Simulation summary

Ca1 Nb1 O6 Ta1 (Pna2₁)
functional: r²SCAN
density: 6.10 g/cm³
energy above competing phases: 3 meV/atom
cohesive energy: 6.93 eV/atom

C6 Na3 S1 (P2₁/m)
functional: GGA-PBEsol
volume: 12.6 Å³/atom

Cs1 Sb1 Zn1 (P6₃/mmc), temperature: 600, bands: hse06, carriers: holes, doping: 19
functional: AMSET without the carriers' screening of phonons (r2SCAN's bands fitted to HSE06's, with spin-orbit coupling)
Seebeck coefficient with 10¹⁹ holes per cm³ at 600 K by AMSET: 264 μV/K

O1 Sn1 (P2₁2₁2₁)
functional: r²SCAN
net moment: 0.00 μB/atom

Hf1 O4 Ti1 (P2₁2₁2₁)
functional: r²SCAN
volume: 11.9 Å³/atom

KPrSnTeSe2 (P3m1)
functional: HSE
remark: 4f levels left out
computed band gap: 1.64 eV

spinel MgCo₂O₄
functional: r²SCAN
electronic permittivity by r2SCAN: 5.94

F2 N3 Ru1 (C2/m)
functional: r2SCAN+rVV10
energy of formation: -0.85 eV/atom